DFT results

Q: What does r2SCAN+rVV10 give for an unsupported 4-cation-layer (111) slab cleaved from ferroelectric o-HfO2 (Pca21) (polar c axis, F⁻ adsorption on the positive face and F-for-O substitution on the negative face, 1 of each per 45 Å² surface cell) (remark: not checked against measurements)?
A: The out-of-plane distance between metal-ion layers 1 and 2, numbered from the positively poled face is 2.942 Å, the out-of-plane distance between metal-ion layers 2 and 3, numbered from the positively poled face is 2.942 Å and the out-of-plane distance between metal-ion layers 3 and 4, numbered from the positively poled face is 2.927 Å.

Q: What does r2SCAN+rVV10 give for a free-standing (111) slab of nonpolar orthorhombic (Pbcn) Hf0.5Zr0.5O2 with 5 cation layers (4 H2O adsorbed on each side of the slab per 48 Å² cell, Hf and Zr on alternating planes, indexed to a 4.9 × 5.7 × 5.2 Å bulk cell) (remark: not checked against measurements; some molecules are loosely bound and turn easily; sensitive to the arrangement of H)?
A: The separation of cation layers 1 and 2 (layer 1 at the face with the higher vacuum level) is 3.039 Å, the separation of cation layers 2 and 3 (layer 1 at the face with the higher vacuum level) is 3.039 Å, the separation of cation layers 3 and 4 (layer 1 at the face with the higher vacuum level) is 3.035 Å and the separation of cation layers 4 and 5 (layer 1 at the face with the higher vacuum level) is 3.037 Å.

Q: What does r2SCAN+rVV10 give for a free-standing (101) film of 5 cation layers cut from tetragonal (P42/nmc) ZrO2 (indexed on a 3.6 × 3.6 × 5.2 Å cell, with 2 H2O taken up on each face per 45 Å² cell) (remark: not checked against measurements)?
A: The cation interlayer distance d_1,2, counted from the surface and averaged over the two sides of the slab is 3.037 Å and the cation interlayer distance d_2,3, counted from the surface and averaged over the two sides of the slab is 2.984 Å.